Calculated properties

crystal; system; theory; remark; result
amorphous Al2O3 with 7.2 OH per nm²; "reaction [C2H5O]* + MoO2Cl2 → Cl* + [C2H5O]MoO2Cl at a full inhibitor layer of ethanol (bound by EtOH + OH* → C2H5O* + H2O; 5.4 per nm²), 1.11 nm² cell"; r2SCAN+rVV10; "not checked against measurements; one patch of a glass that a learned potential made; the separated products may be too high; the slab has a lower form"; ΔE, separated reactants → separated products -0.08 eV
adsorbed HCl + adsorbed O → adsorbed OH + adsorbed Cl over Mo(321); -; RPBE//rev-vdW-DF2; not checked against measurements; reaction energy relative to isolated adsorbed species, without coadsorbate interactions -2.13 eV
bare Ru(0001); "reaction Ru(chd)(CO)3 → Ru(chd)(CO)2* + CO* (Ru(chd)(CO)3 = tricarbonyl(1,3-cyclohexadiene)ruthenium) at a full inhibitor layer of 3-hexyne (bound by hexyne → C6H9* + ½ H2; 3.2 per nm²), 1.57 nm² cell"; r2SCAN+rVV10; not checked against measurements; reaction energy to the adsorbed products, relative to the separated reactants -0.47 eV
OH-terminated amorphous SiO2 (4.1 OH nm⁻²); "reaction O-[C4H12NSi]* + Mo(NtBu)2(NMe2)2 → O-Mo(NtBu)2(NMe2)* + [C4H12NSi]NMe2 (Mo(NtBu)2(NMe2)2 = bis(tert-butylimido)bis(dimethylamido)molybdenum) at a full inhibitor layer of bis(dimethylamino)dimethylsilane (bound by SiMe2(NMe2)2 + H* → SiC4H12N* + C2H7N; 2.1 per nm²), in-plane cell area 1.45 nm²"; HSE06-D3(BJ)//r2SCAN+rVV10; "not checked against measurements; one patch of a glass that a learned potential made; the slab has a lower form"; "reaction energy to the adsorbed products, relative to the separated reactants 0.67 eV; ΔE, separated reactants → separated products 0.11 eV"
scission of surface-bound CoH(PF2)(PF3)2 into surface-bound CoH(PF3)2 and PF2 on the Al/Co termination of CoAl(110); -; RPBE//rev-vdW-DF2; "this method puts whole depositions too far uphill; the program warned about an electronic state"; reaction energy relative to isolated adsorbed species, without coadsorbate interactions -0.15 eV
a-Si:H with C_H = 10 at.% (simulation cell: H12Si108); reaction Si-Si + H2O → Si-OH + H-Si of one molecule with one Si-Si bond, arithmetic mean across 3 typical bonds; r2SCAN+rVV10; "this method missed its lab check on reaction energies; a learned potential made the glass; some cells of the glass have a lower form; many such bonds gave no path"; ΔEr with respect to the isolated gas molecule and the empty glass host (exothermic if < 0) 0.72 eV
pristine Cu(111); "reaction HfCp(NMe2)3 → C11H22HfN3* + H* (by C-H scission; HfCp(NMe2)3 = (cyclopentadienyl)tris(dimethylamido)hafnium) at a full inhibitor layer of butanethiol (bound by BuSH → C4H9S* + ½ H2; 6.1 per nm²), less one molecule per cell,, in-plane cell area 1.48 nm²"; r2SCAN+rVV10; "not checked against measurements; a product has no bond to the surface, and might desorb; a surface atom is drawn up, over an unknown barrier"; reaction energy to the adsorbed products, relative to the separated reactants 2.02 eV
clean GaAs(001)-β2(2×4); reaction 2 P (top layer) → P2(g) + a dimer vacancy (desorption of a group V dimer) at the two atoms of one dimer (bare P and bare P), dimer in the top layer, surface cell of 2.55 nm²; ωB97M-V//r2SCAN+rVV10; not checked against measurements; reaction energy to the separated products 3.00 eV
dissociation of adsorbed SiH3CH2CHCH2 into adsorbed SiH2CH2CHCH2 and H on the Ni/Si-terminated NiSi(111) surface; -; rev-vdW-DF2; not checked against measurements; reaction energy relative to isolated adsorbed species, without coadsorbate interactions -0.97 eV
bare monoclinic HfO2(-111); reaction HfCp(NMe2)3 → Hf(C5H5)(NMe2)2* + NMe2* (dissociative adsorption), 1.31 nm² cell; rev-vdW-DF2//r2SCAN+rVV10; not checked against measurements; "reaction energy relative to the separated reactants -2.27 eV; reaction energy at the most stable site found, from separated reactants to product -3.19 eV"
the reaction chain-C6* → 2 CCC* on Al-terminated Al3Ta(110); chain-C6: a chain of bare carbon atoms; rev-vdW-DF2; not checked against measurements; reaction energy relative to isolated adsorbed species, without coadsorbate interactions -2.29 eV
mono-Cl-terminated Si(100)-(2×1) (one Cl bonded to each dimer atom); "etch step (*Si)SiCl3 + Cl2(g) → *SiCl + SiCl4(g) (Cl2 breaking the last Si-Si back bond; once the site has reacted with 2 Cl2), 1.18 nm² slab cell"; ωB97M-V//r2SCAN+rVV10; "not checked against measurements; includes the strain of a crowded layer"; E_rxn, isolated reactants to isolated products -4.33 eV
reaction Ir(Me-amd)(CO)2* → Ir(CO)2* + Me-amd* on Al/Ir-terminated IrAl(110); Me-amd: N,N'-dimethylacetamidinate; RPBE//rev-vdW-DF2; this method puts whole depositions too far uphill; reaction energy relative to isolated adsorbed species, without coadsorbate interactions -0.66 eV
hydroxylated m-ZrO2(-111), bridging OH coverage 4.5 nm⁻²; "reaction C6H11* + H2O → C6H12O + H* at a full inhibitor layer of 3-hexyne (bound by hexyne + H* → C6H11*; 3.0 per nm²), in-plane cell area 1.33 nm²"; r2SCAN+rVV10; this method missed its lab check on layers' densities and losses; "reaction energy to the adsorbed products, relative to the separated reactants -0.30 eV; ΔE, separated reactants → separated products 0.53 eV; energy of desorption of the volatile product 0.82 eV"
W native oxide, modeled as a-WO3 with 4.1 OH/nm²; reaction MoF6 → MoF5* + F*, in-plane cell area 1.46 nm²; optB88-vdW//r2SCAN+rVV10; "not checked against measurements; one patch of a glass that a learned potential made"; reaction energy to the adsorbed products, relative to the separated reactants -1.00 eV
the reaction CO* → C* + O* on Mo/N-terminated β-Mo2N(001); -; optB88-vdW//rev-vdW-DF2; not checked against measurements; reaction energy relative to isolated adsorbed species, without coadsorbate interactions -1.08 eV
the reaction Cu(acac)* → Cu(CH3C(O)CHC(CH2)O)* + H* on Al-terminated θ-CuAl2(001); acac: acetylacetonate; optB88-vdW//rev-vdW-DF2; "this method puts whole depositions too far uphill; the surface itself rearranges"; reaction energy relative to isolated adsorbed species, without coadsorbate interactions 0.56 eV
otherwise uncovered Si0.5Ge0.5(001)-2×1, commensurate with the silicon lattice at −2.0% strain; reaction H* + H* → H2(g) (recombinative desorption) at neighbouring atoms of two dimers in one row (Ge-H and Ge-H), in-plane supercell area 2.36 nm²; HSE06-D3(BJ)//r2SCAN+rVV10; "not checked against measurements; a state with two lone dangling bonds may have a lower, spin-polarized form; one random arrangement of the alloy"; "reaction energy to the separated products 0.95 eV; E_rxn, adsorbed final state, no desorption 0.84 eV; energy required to desorb the gaseous product 0.11 eV"
reaction Ti(N(CH3)2)2* → Ti(CH3NCH2)(N(CH3)2)* + H* on N/Ti-terminated TiN(100); -; RPBE//rev-vdW-DF2; this method puts whole depositions too far uphill; reaction energy relative to isolated adsorbed species, without coadsorbate interactions 0.58 eV
OH-terminated amorphous TiO2 (4.1 OH nm⁻²); "reaction [C2H3O2]* + Ru(tmm)(CO)3 → [C2H3O2]Ru(tmm)(CO)2* + CO (Ru(tmm)(CO)3 = tricarbonyl(trimethylenemethane)ruthenium) at a full inhibitor layer of acetic acid (bound by AcOH + OH* → C2H3O2* + H2O; 4.1 per nm²), less one molecule per cell,, in-plane cell area 1.46 nm²"; HSE06-D3(BJ)//r2SCAN+rVV10; "not checked against measurements; one patch of a glass that a learned potential made"; "reaction energy to the adsorbed products, relative to the separated reactants 0.68 eV; ΔE, separated reactants → separated products 0.91 eV"
reaction Ti(CH3)Cp2* → TiCp2* + CH3* on Al-terminated Al3Ti(110); -; rev-vdW-DF2; "this method puts whole depositions too far uphill; a bond is so stretched that an adsorbate may be little more than its pieces"; reaction energy relative to isolated adsorbed species, without coadsorbate interactions 0.22 eV
dissociation of adsorbed Hf(NH)I2 into adsorbed HfNI2 and H on the Hf/N-terminated HfN(100) surface; -; rev-vdW-DF2; "this method puts whole depositions too far uphill; the program warned about an electronic state"; reaction energy relative to isolated adsorbed species, without coadsorbate interactions 0.03 eV
elementary step SiFCH3* → CH3* + SiF* on the Ru/Si-terminated (110) surface of RuSi in the CsCl structure type; -; RPBE//rev-vdW-DF2; not checked against measurements; reaction energy relative to isolated adsorbed species, without coadsorbate interactions 0.88 eV
WOF2* dissociation to WF2* + O* at the (110) surface of tungsten; -; RPBE//rev-vdW-DF2; this method puts whole depositions too far uphill; reaction energy relative to isolated adsorbed species, without coadsorbate interactions -0.41 eV